DFT results

According to TM, W2SO5 (P4mm) (+1.2% shear strain between [001] and [110]) (remark: doubtful: it relaxed to a cell whose proportions differ from the given one's by over 8%) has an energy relative to the unstrained cell of -0.244 meV/atom and a shear stress of 0.017 GPa.